| Compound | Space group | System | Theory | Remark | Result |
|---|---|---|---|---|---|
| zinc-blende SiC | - | Mg interstitial migration, path: the lowest for long-range travel, charge +2 | DFT (r2SCAN) | not checked against measurements | diffusion barrier 2.59 eV; migration volume (positive if pressure raises the barrier) 1.6 Å³; ∂Em/∂ε_biax in the (001) plane, tensile strain positive -31 meV/%; (∂Em/∂ε)_min over orientations, uniaxial stress along [110], tension positive -80 meV/%; max. dE_m/dε over orientations (uniaxial stress ∥ [110], tensile ε > 0) 48 meV/% |
| Ni-Al compound NiAl | #221 | In diffusion via vacancies, substitutional on the Al site, paired with V_Al | DFT (r2SCAN) | not checked against measurements; an upper bound; activation energies built on it missed their lab check | migration energy for three-dimensional diffusion 2.29 eV; peak energy of the highest impurity–vacancy exchange step, measured from the most strongly bound impurity–vacancy pair 1.74 eV |